Ba2GeO4 (Ama2) / SevenNet-l3i5 (machine-learned potential) / lowest zone-centre optic mode frequency (negative when imaginary) 54.00 cm⁻¹